tetragonal Zr5AlPb2(1 0 1) surface in No. 140, Zr termination above Pb
functional: DFT (r2SCAN)
surface energy: 1.57 J/m²